crystal & space group & case & theory & remark & result \\
\hline
tetragonal SnTe₃ & P4/nmm & (1 0 0) slab, 8.8 Å thick & HSE & - & work function φ 4.56 eV \\
Al₂Ti₅C₃ MAX phase & - & Zn dopant on an Al site, site fraction 1/8 & HSE & - & energy of substitution 0.76 eV \\
beta-AuTi₃ & - & Ru dopant on a Ti site, site fraction 1/24 & HSE & - & energy of substitution -0.79 eV \\
tetragonal Cu₂Pd₃ & P4/mmm & (0 0 1) slab, 9.0 Å thick & GGA-PBEsol & doubtful & electronic DOS in a window of about ±0.2 eV centered on the Fermi energy 1.275 states/eV per atom \\
MgRhCoSi & F-43m & (110) surface, 6.2 Å film & vdW-DF3-opt2 & - & electronic DOS in a window of about ±0.2 eV centered on the Fermi energy 0.696 states/eV per atom \\
monoclinic Fr₂Se₃ & Cc & neutral Fr vacancy (7-fold site), 30-atom supercell, Se-rich conditions & r2SCAN+D4 & doubtful: it includes the strain energy of another functional's geometry & energy of formation 0.67 eV \\
Rb2Cu2Mn2Te3S & C2 & - & HSE & not the ground state & mass density 4.817 g/cc; mean nearest-neighbour (NN) spacing 2.785 Å; lattice parameter a 6.112 Å; cell length b 15.15 Å; lattice parameter c 6.125 Å; β (conventional cell) 90.20 degrees \\
triclinic Bi₂MgF₁₂ & P1̄ & - & rVV10 & without LO-TO splitting & maximum zone-center phonon frequency (no LO-TO splitting) 549 cm-1 \\
orthorhombic TlI₃ & Pnma & (0 0 1) slab, 9.6 Å thick & HSE & - & VBM depth below vacuum 6.80 eV \\
tetragonal OsBeSi & I4mm & - & HSE03 & - & electron band mass 0.52 m0 \\
monoclinic WNbGe₄ & C2/m & - & DFT-LDA & - & electronic DOS in a window of about ±0.2 eV centered on the Fermi energy 0.292 states/eV per atom \\
ZrTiCu & P4/nmm & (100) surface, 7.6 Å film & HSE & - & calculated E_gap 0.00 eV \\